| Formula | Space group | System | observed | Functional | Remark | net spin moment [μB per atom] |
|---|---|---|---|---|---|---|
| MoReTe4 | P-6m2 | - | - | DFT (LDA) | - | 0.01 |
| L10 CoPd | - | (100)-layered antiferromagnetic order | CoPd (phase not stated): saturation moment per atom = 1.16 μB | DFT-PBE | - | 0.00 |
| NaFeGe3O8 | P-1 | - | - | PBE+U | - | 0.00 |
| EuZnAlP2 | P21/m | uniaxial strain ∥ [010]: +2.25% | - | DFT-PBE | - | 1.40 |
| NiAs-type MnTe | - | - | - | revTPSS | - | 0.00 |
| KCr2Mn6O16 | P-1 | - | - | PBE+U | - | 0.92 |
| H2MnO2 | - | two-dimensional crystal | - | DFT (r2SCAN) | - | 1.00 |
| Sr2HfMnO6 | P4/mmm | - | - | DFT (r2SCAN) | not the ground state | 0.31 |